DFT results

| compound | symmetry | system | method | calculated smallest valence-to-conduction band gap at the same k-point [eV] |
|---|---|---|---|---|
| wurtzite SiGe | P63mc | +1.6% biaxial strain in the (10-10) plane | PBE0 | 1.674 |